DFT results

* Na2SiSe3 in P21/c: DFT-PBEsol volume per atom 25.6 Å³/atom
* ZnAg₂Sm in R3̄m: hybrid DFT (HSE06) near-Fermi-level density of states (DOS, window half-width ≈ 0.2 eV) 0.994 states/eV per atom, DOS spin polarization near EF 60.56 %, highest spin magnetic moment among all atomic sites 5.404 μB
* Co₇Cr in P6̄m2: DFT (r2SCAN) (remark: doubtful) formation energy 0.08 eV/atom
* Ir₂SrBaO₆ in P3m1: DFT (LDA) theoretical electronic band gap 0.00 eV
* ErP in P63/mmc: hybrid DFT (HSE06) near-Fermi-level density of states (DOS, window half-width ≈ 0.2 eV) 0.063 states/eV per atom, DOS spin polarization near EF 32.80 %, highest spin magnetic moment among all atomic sites 3.018 μB; vs expt.: ErP (NaCl type): ordered moment 5.7 μB (for Er, low temperature, neutron diffraction)
* AlInO₃ in Pm3̄m: DFT-PBEsol volume per atom 9.9 Å³/atom
* RhAuCs₂F₆ in Fm3̄m: DFT (r2SCAN) theoretical electronic band gap 1.14 eV
* Cu2HgSnS4 in I-42m, -3% uniaxial strain along [100]: DFT-PBEsol ΔE vs. the undeformed cell 2.395 meV per atom, axial stress under uniaxial loading (tensile positive) -1.138 GPa
* Cu₃AgRh₂ in P4/mmm: AM05 (remark: doubtful: it includes the strain energy of another functional's geometry) formation energy 0.14 eV/atom
* AgFeO₄ in I4̄: DFT (r2SCAN) (remark: doubtful) DOS spin polarization near EF 62.43 %
* Ta7Ni6 in R-3m: MACE-MPA-0 (machine-learned potential) bulk modulus B 216 GPa
* PbPd₂ in P6₃/mmc: DFT (LDA) near-Fermi-level density of states (DOS, window half-width ≈ 0.2 eV) 0.527 states/eV per atom
* AuAg in P21/m: DFT-PBEsol transverse elastic wave velocity in the polycrystal 1.556 km s⁻¹, Debye temperature from elastic constants 204.3 K
* ReMoTaSe₆ in Cm: DFT (LDA) (remark: doubtful: it includes the strain energy of another functional's geometry) formation energy -0.68 eV/atom
* RuGdNaH₆ in F4̄3m: PBEsol+U+SOC theoretical electronic band gap 2.33 eV
* CuPbF6 in P3: DFT-PBEsol (remark: doubtful) volume per atom 14.9 Å³/atom